Computed values

harmonic transition-state theory on RPBE//rev-vdW-DF2 predicts that CNH(a) → CN(a) + H(a) on the Ru(10-15) facet has a log10 of the forward rate constant in s⁻¹ at 200 °C of 2.7, a log10 of the forward rate constant in s⁻¹ at 300 °C of 4.5, a log10 of the forward rate constant in s⁻¹ at 400 °C of 5.9 and a common logarithm of the rate constant of the back reaction in s⁻¹ per site, at 300 °C and unit coverages of 1.3.

harmonic transition-state theory on rev-vdW-DF2 gives the reaction Mo(C6H6)2* → Mo(cyclo[CCHCHCHCHCH])(C6H6)* + H* on Mo(110) (remark: this method missed its lab check on barriers) a log10 of the forward rate constant in s⁻¹ at 200 °C of 7.7, a log10 of the forward rate constant in s⁻¹ at 300 °C of 8.7, a log10 of the forward rate constant in s⁻¹ at 400 °C of 9.4, a common logarithm of the rate constant of the back reaction in s⁻¹ per site, at 300 °C and unit coverages of -23.5 and a reactive sticking coefficient at 300 °C (log10) of 0.0.

harmonic transition-state theory on optB88-vdW//rev-vdW-DF2 predicts that the reaction CH2CH* + O* → C2H2* + OH* on Rh(211) (remark: the same calculation in rev-vdW-DF2 missed its lab check on barriers) has a base-10 logarithm of the per-site forward rate constant in s⁻¹ at 200 °C and unit coverages of 1.0, a base-10 logarithm of the per-site forward rate constant in s⁻¹ at 300 °C and unit coverages of 3.0, a base-10 logarithm of the per-site forward rate constant in s⁻¹ at 400 °C and unit coverages of 4.4 and a common logarithm of the rate constant of the back reaction in s⁻¹ per site, at 300 °C and unit coverages of -1.1.

harmonic transition-state theory on RPBE//rev-vdW-DF2 predicts that the reaction Mo(N(CH3)2)* → Mo* + N(CH3)2* on Si-terminated tetragonal MoSi2(112) (remark: the saddle has no imaginary mode on a rigid slab; the barrier may be too low, as DFT didn't follow the whole path) has a log10 of the forward rate constant in s⁻¹ at 200 °C of 2.0, a log10 of the forward rate constant in s⁻¹ at 300 °C of 3.9, a log10 of the forward rate constant in s⁻¹ at 400 °C of 5.2 and a common logarithm of the rate constant of the back reaction in s⁻¹ per site, at 300 °C and unit coverages of 3.9.

harmonic transition-state theory on RPBE//rev-vdW-DF2 gives the reaction CH3CHCHC* → CH2CHCHC* + H* on Ir(211) a log10 of the forward rate constant in s⁻¹ at 200 °C of 5.8, a log10 of the forward rate constant in s⁻¹ at 300 °C of 7.0, a log10 of the forward rate constant in s⁻¹ at 400 °C of 7.8 and a common logarithm of the rate constant of the back reaction in s⁻¹ per site, at 300 °C and unit coverages of 2.7.

harmonic transition-state theory on optB88-vdW//rev-vdW-DF2 gives C2H2* → CHC* + H* on the Si-terminated NbSi2(10-12) surface (remark: the same calculation in rev-vdW-DF2 missed its lab check on barriers) a log10 of the forward rate constant in s⁻¹ at 200 °C of 4.1, a log10 of the forward rate constant in s⁻¹ at 300 °C of 5.7, a log10 of the forward rate constant in s⁻¹ at 400 °C of 6.8, a common logarithm of the rate constant of the back reaction in s⁻¹ per site, at 300 °C and unit coverages of 3.7 and a reactive sticking coefficient at 300 °C (log10) of 0.0.

harmonic transition-state theory on rev-vdW-DF2 predicts that the reaction Al(N(CH3)2)2(acac)* → Al(N(CH3)2)(acac)* + N(CH3)2* on Al-terminated RuAl(100) (acac: acetylacetonate) (remark: this method missed its lab check on barriers; the program warned about an electronic state) has a log10 of the forward rate constant in s⁻¹ at 200 °C of 9.4, a log10 of the forward rate constant in s⁻¹ at 300 °C of 9.9, a log10 of the forward rate constant in s⁻¹ at 400 °C of 10.2, a common logarithm of the rate constant of the back reaction in s⁻¹ per site, at 300 °C and unit coverages of 9.9 and a reactive sticking coefficient at 300 °C (log10) of 0.0.

harmonic transition-state theory on r²SCAN+rVV10//rev-vdW-DF2 gives the surface reaction SiHN(C(CH3)(NCH3))(CH3)(ads) → Me-amd(ads) + SiH(ads) on RhSi(011) (MnP structure, Si termination, b < a < c) (Me-amd: N,N'-dimethylacetamidinate) (remark: the same calculation in rev-vdW-DF2 missed its lab check on barriers; the saddle has no imaginary mode on a rigid slab) a log10 of the forward rate constant in s⁻¹ at 200 °C of 3.9, a log10 of the forward rate constant in s⁻¹ at 300 °C of 5.4, a log10 of the forward rate constant in s⁻¹ at 400 °C of 6.4 and a common logarithm of the rate constant of the back reaction in s⁻¹ per site, at 300 °C and unit coverages of 8.4.

harmonic transition-state theory on r²SCAN+rVV10//rev-vdW-DF2 gives the reaction CH3C(CH2)NH2* → CH3C(CH2)NH* + H* on Ni/Si-terminated NiSi(111) (remark: the same calculation in rev-vdW-DF2 missed its lab check on barriers) a log10 of the forward rate constant in s⁻¹ at 200 °C of 1.7, a log10 of the forward rate constant in s⁻¹ at 300 °C of 3.7, a log10 of the forward rate constant in s⁻¹ at 400 °C of 5.2, a common logarithm of the rate constant of the back reaction in s⁻¹ per site, at 300 °C and unit coverages of -1.5 and a reactive sticking coefficient at 300 °C (log10) of 0.0.

harmonic transition-state theory on r²SCAN+rVV10//rev-vdW-DF2 predicts that the reaction AlH(acac)* → Al(acac)* + H* on Al/Sc-terminated Al3Sc(111) (acac: acetylacetonate) (remark: the same calculation in rev-vdW-DF2 missed its lab check on barriers) has a log10 of the forward rate constant in s⁻¹ at 200 °C of 9.3, a log10 of the forward rate constant in s⁻¹ at 300 °C of 9.8, a log10 of the forward rate constant in s⁻¹ at 400 °C of 10.2 and a common logarithm of the rate constant of the back reaction in s⁻¹ per site, at 300 °C and unit coverages of 9.2.

harmonic transition-state theory on RPBE//rev-vdW-DF2 gives the reaction CH2CHC* → CHCHC* + H* on Si/Ti-terminated C54-TiSi2(131) (axes a < b < c) (remark: the barrier may be too low, as DFT didn't follow the whole path) a log10 of the forward rate constant in s⁻¹ at 200 °C of 1.3, a log10 of the forward rate constant in s⁻¹ at 300 °C of 3.2, a log10 of the forward rate constant in s⁻¹ at 400 °C of 4.6 and a common logarithm of the rate constant of the back reaction in s⁻¹ per site, at 300 °C and unit coverages of 6.1.

harmonic transition-state theory on optB88-vdW//rev-vdW-DF2 predicts that the reaction SiCl3F* → SiCl3* + F* on Si-terminated PtSi(011) (axes b < a < c) (remark: the same calculation in rev-vdW-DF2 missed its lab check on barriers) has a log10 of the forward rate constant in s⁻¹ at 200 °C of 2.2, a log10 of the forward rate constant in s⁻¹ at 300 °C of 4.0, a log10 of the forward rate constant in s⁻¹ at 400 °C of 5.2, a common logarithm of the rate constant of the back reaction in s⁻¹ per site, at 300 °C and unit coverages of -6.6 and a reactive sticking coefficient at 300 °C (log10) of -8.2.

harmonic transition-state theory on rev-vdW-DF2 gives the CH3N(C)CHC* fragmentation step giving CH3NC* + CHC* on a CoAl(110) slab with an Al/Co mixed termination (remark: this method missed its lab check on barriers; the program warned about an electronic state; a much lower path may exist) a log10 of the forward rate constant in s⁻¹ at 200 °C of -1.4, a log10 of the forward rate constant in s⁻¹ at 300 °C of 1.2 and a log10 of the forward rate constant in s⁻¹ at 400 °C of 3.0.

harmonic transition-state theory on RPBE//rev-vdW-DF2 gives the reaction C2H4* → 2 CH2* on Si-terminated ZrSi2(021) (axes c < a < b) a log10 of the forward rate constant in s⁻¹ at 200 °C of 4.8, a log10 of the forward rate constant in s⁻¹ at 300 °C of 6.3, a log10 of the forward rate constant in s⁻¹ at 400 °C of 7.3, a common logarithm of the rate constant of the back reaction in s⁻¹ per site, at 300 °C and unit coverages of 4.2 and a reactive sticking coefficient at 300 °C (log10) of -6.4.

harmonic transition-state theory on rev-vdW-DF2 predicts that Al(CH3)I2* → Al(CH3)I* + I* on the Al-terminated Al3Ta(110) surface (remark: this method missed its lab check on barriers) has a log10 of the forward rate constant in s⁻¹ at 200 °C of 9.2, a log10 of the forward rate constant in s⁻¹ at 300 °C of 9.8, a log10 of the forward rate constant in s⁻¹ at 400 °C of 10.2, a common logarithm of the rate constant of the back reaction in s⁻¹ per site, at 300 °C and unit coverages of 11.4 and a reactive sticking coefficient at 300 °C (log10) of 0.0.

harmonic transition-state theory on RPBE//rev-vdW-DF2 predicts that SiH2OH* → SiH2* + OH* on Si-terminated Mo3Si(110) has a log10 of the forward rate constant in s⁻¹ at 200 °C of 9.1, a log10 of the forward rate constant in s⁻¹ at 300 °C of 9.7, a log10 of the forward rate constant in s⁻¹ at 400 °C of 10.1 and a common logarithm of the rate constant of the back reaction in s⁻¹ per site, at 300 °C and unit coverages of 10.4.

harmonic transition-state theory on rev-vdW-DF2 predicts that Co(CH2CHCH2)(CO)2(a) → Co(CO)2(a) + CH2CHCH2(a) on the cobalt (0001) surface (remark: this method missed its lab check on barriers) has a log10 of the forward rate constant in s⁻¹ at 200 °C of 9.2, a log10 of the forward rate constant in s⁻¹ at 300 °C of 9.8, a log10 of the forward rate constant in s⁻¹ at 400 °C of 10.2 and a common logarithm of the rate constant of the back reaction in s⁻¹ per site, at 300 °C and unit coverages of 8.2.